Calculated properties

crystal & space group & case & functional & remark & result & experiment \\
\hline
beta-beryllium oxide & - & substitutional boron on the beryllium site (B$_{Be}$), 1 in 16 & revTPSS & - & computed max. energy gap near E$_F$ 6.750 eV; computed energy gap between occupied and unoccupied states 0.000 eV & undoped BeO (wurtzite, P63mc): band gap = 10.59 eV \\
SiGe & P3m1 & substitutional antimony on the silicon site (Sb$_{Si}$), 1 in 18 & DFT-PBEsol & doubtful & substitution energy E$_{sub}$ 0.8 eV & - \\